First-principles data

At the LAK on r2SCAN geometries level, an O atom (bonded to 3 In and 1 Zn; 3.44 Å from the defect) at an O vacancy holding one H (charge +1; as H on metal; the missing O was bonded to 1 In, 1 Ga and 1 Zn; nearest metals Ga at 2.0 Å, Zn at 2.0 Å, In at 2.5 Å, Zn at 3.2 Å and In at 3.4 Å) in InGaZnO₄ (amorphous) (remark: such values missed their lab check; a learned potential made the glass) shows a C_Q (e²qQ/h) of ¹⁷O of 3.98 MHz.